DFT results

crystal  system  functional  remark  potential energy referenced to the undisturbed surface and a distant projectile [eV]
hydroxylated monoclinic HfO$_2$($\bar{1}$11) with 2.3 singly coordinated and 2.3 bridging OH per nm², after OH-for-Cl exchange at 4.6 per nm²  one impact of a neutral 25 eV Ar atom, incident along the normal, aimed at a point 0.1 Å from the highest Hf atom, on a line that passes 1.97 Å from Cl 1.2 Å above the top and 0.10 Å from Hf 0.3 Å below the top, slab at 0 K, at the moment of the greatest force on the projectile  RPBE on r2SCAN geometries  not checked against measurements; one trajectory, not a mean  19.31
reconstructed β-Si$_3$N$_4$(0001) without any termination  one impact of a neutral 25 eV Ne atom, incident along the normal, on a line that passes 1.78 Å from N 0.8 Å below the top and 0.46 Å from Si 1.9 Å below the top, slab at 0 K, at the moment of the greatest force on the projectile  r2SCAN+rVV10 on r2SCAN geometries  not checked against measurements; one trajectory, not a mean  15.09
Si(100)-(2×1):H with one H per dimer Si atom  one impact of a neutral 25 eV Xe atom, incident along the normal, on a line that passes 1.92 Å from Si 1.2 Å below the top and 0.14 Å from Si 2.5 Å below the top, slab at 0 K, at the moment of the greatest force on the projectile  r²SCAN  not checked against measurements; one trajectory, not a mean  8.20
pristine GaN(10$\bar{1}$0)  one impact of a neutral 15 eV Ar atom, incident along the normal, on a line that passes 1.79 Å from N at the top and 1.80 Å from Ga 0.3 Å below the top, slab at 0 K, at the moment of the greatest force on the projectile  r2SCAN+rVV10 on r2SCAN geometries  not checked against measurements; one trajectory, not a mean  9.84